Simulation summary

Li₄Hf₂MoWO₁₂ in C2, no. 5
functional: PBEsol
remark: doubtful: it includes the strain energy of another functional's geometry
enthalpy of mixing ΔH_mix from the C2 end members Li₂HfMoO₆ and Li₂HfWO₆: -0.036 meV atom⁻¹